First-principles data

Q: What does DFT-LDA give for Ga on the Co site (Ga_Co) in A15 V3Co (25% Ga doping)?
A: The density of states within about 0.4 eV of the Fermi energy is 1.131 states/eV per atom.

Task: estimate the DFT-LDA result for fcc thorium.
Answer: density of states within about 0.4 eV of the Fermi energy 1.493 states/eV per atom

Task: estimate the GGA-PBE result for the (11-20) surface of hexagonal-diamond Ge (P63/mmc) (12.2 Å film, hydrogen-capped).
Answer: IP 4.38 eV

Q: What does rev-vdW-DF2 give for a two-dimensional structure of chromium antimony trisulfide (P3m1, trigonal) (1L nanosheet)?
A: The magnetic moment per atom is 0.60 μB/atom.